Calculated properties

When WVNb [I4mm] is calculated with PBEsol, the volume per atom is 15.3 A^3/atom.